First-principles data

monoclinic ZrO2 (11-1) covered by tetragonal Ag2BaGeS4 (001) by r²SCAN+rVV10 => work of separation 0.534 J m⁻², shortest nearest-neighbor distance across the interface 2.34 Å, interface dipole 0.0359 eV
orthorhombic InI (001) covered by cubic ZrO2 (111) by r²SCAN+rVV10 => work of separation 0.433 J m⁻², shortest nearest-neighbor distance across the interface 2.32 Å, interface dipole -0.243 eV
monoclinic PrCuS2 (001) covered by orthorhombic Pd2B (110) by r²SCAN+rVV10 (remark: this method failed a lab check: work of separation) => work of separation 1.53 J m⁻²
Sb (0001) on top of W-terminated tungsten carbide-type WC (0001) by r²SCAN+rVV10 => work of separation 1.70 J m⁻², effective work of adhesion min(W_sep, 2γ_metal) 0.601 J m⁻², contact angle θ 0 °, equilibrium interface separation d_eq 2.42 Å
Fm-3m Cu(111) on R-3 CaPtF6(12-32) by r²SCAN+rVV10 (remark: this method failed a lab check: work of separation) => work of separation 0.767 J m⁻²
tetragonal ZrO2 (100) covered by trigonal CaSb2O6 (10-12), coincidence cell 2 by r²SCAN+rVV10 => work of separation 2.07 J m⁻², shortest nearest-neighbor distance across the interface 1.96 Å, interface dipole 0.791 eV
perovskite PrScO3 (100) covered by face-centered cubic Ag (110), coincidence cell 2 by r²SCAN+rVV10 (remark: this method failed a lab check: work of separation) => work of separation 1.02 J m⁻²
antiperovskite Na3OCl (100) covered by fcc Cu (111), coincidence cell 3 by r²SCAN+rVV10 (remark: this method failed a lab check: work of separation) => work of separation 1.01 J m⁻²
two-layer SnSb2Te4 by r²SCAN+rVV10 (remark: this method failed a lab check: work of separation) => work of separation 0.328 J m⁻²
α-W (110) covered by α-Pt2Si (101) by r²SCAN+rVV10 => work of separation 3.85 J m⁻², shortest nearest-neighbor distance across the interface 2.56 Å, work function difference (film minus the substrate) 0.0953 eV
cementite-type Cr3C (010) covered by bcc Na (111) by r²SCAN+rVV10 => work of separation 1.55 J m⁻², shortest nearest-neighbor distance across the interface 2.88 Å, work function difference (film minus the substrate) -2.07 eV
cubic Sc2O3 (110) covered by orthorhombic Rh2O3 (001) by r²SCAN+rVV10 => work of separation 1.41 J m⁻², shortest nearest-neighbor distance across the interface 1.99 Å, interface dipole 2.13 eV
Bi (0001) on top of rock salt-type BaO (001) by r²SCAN+rVV10 (remark: this method failed a lab check: a work of adhesion's change between two substrates) => work of separation 0.410 J m⁻², effective work of adhesion min(W_sep, 2γ_metal) 0.414 J m⁻², contact angle θ 70.8 °
fcc Cu (111) covered by trigonal PtSe2 (0001), coincidence cell 2 by r²SCAN+rVV10 => work of separation 1.39 J m⁻², shortest nearest-neighbor distance across the interface 2.33 Å, work function difference (film minus the substrate) 0.0843 eV
hexagonal ZnO (11-20) covered by tetragonal CaHCl (001) by r²SCAN+rVV10 => work of separation 0.935 J m⁻², shortest nearest-neighbor distance across the interface 2.35 Å, interface dipole 0.270 eV
cubic Li2Te (110) covered by cubic MgSe (100), coincidence cell 3 by r²SCAN+rVV10 => work of separation 0.300 J m⁻², shortest nearest-neighbor distance across the interface 2.89 Å, interface dipole 0.223 eV
P4/mmm MnGa(110) on P-3m1 Sm2O2S(01-11) by r²SCAN+rVV10 (remark: this method failed a lab check: work of separation) => work of separation 1.14 J m⁻²
C2/m TaAs2(100) on R-3c LaAlO3(11-20) by r²SCAN+rVV10 (remark: this method failed a lab check: work of separation) => work of separation 1.05 J m⁻²
I4/mcm Hf2Si(101) on Fm-3m Cu(110), fit 4 by r²SCAN+rVV10 => work of separation 3.73 J m⁻², shortest nearest-neighbor distance across the interface 2.25 Å, work function difference (film minus the substrate) -0.985 eV
trigonal Ho2O2Se (0001) covered by enargite-type Cu3PSe4 (010) by r²SCAN+rVV10 => work of separation 0.719 J m⁻², shortest nearest-neighbor distance across the interface 2.02 Å, interface dipole 0.754 eV
rhombohedral AgScO2 (01-12) covered by cubic CaF2 (111), coincidence cell 3 by r²SCAN+rVV10 => work of separation 0.729 J m⁻², shortest nearest-neighbor distance across the interface 2.22 Å, interface dipole -0.219 eV
orthorhombic CaH2 (001) covered by orthorhombic Mg2SiO4 (101) by r²SCAN+rVV10 => work of separation 1.96 J m⁻², shortest nearest-neighbor distance across the interface 1.85 Å, interface dipole -0.585 eV
tetragonal AlGaAs2 (100) [zincblende (110)] covered by AlB2-type YSi2 (10-10), coincidence cell 3 by r²SCAN+rVV10 (remark: this method failed a lab check: work of separation) => work of separation 0.994 J m⁻²
Pnma TiB(001) on Fm-3m Al(100) by r²SCAN+rVV10 => work of separation 3.34 J m⁻², shortest nearest-neighbor distance across the interface 2.16 Å, work function difference (film minus the substrate) -0.700 eV